Computed values

## CSi7 (P-4m2), +3% uniaxial strain along [110]
MACE-MPA-0 (machine-learned potential) results
energy relative to the unstrained structure: 3.302 meV atom⁻¹
axial stress under uniaxial loading (tensile positive): 2.070 GPa

## Mg3S2Se (Cm)
r2SCANh results
calculated band gap: 4.2 eV